Simulation summary

LaY2IrO7 (space group Cmcm) by r²SCAN (remark: doubtful: the cell and its end members may not have kept one structure) → formation energy referenced to the Cmcm phases of La3IrO7 and Y3IrO7 -27.27 meV/atom